Calculated properties

At the r²SCAN level, RuAl (Pm-3m) (under a constant hydrostatic pressure of 8 GPa, in tension along [111], other stresses relaxed, stress and strain counted from the hydrostatic state) (remark: run without spin, though a magnetic state lies lower at the highest stress; past the first instability in r2SCAN) shows a distance between the Ru-Al neighbours that the load stretches most (at 30% tensile strain) of 3.319 Å.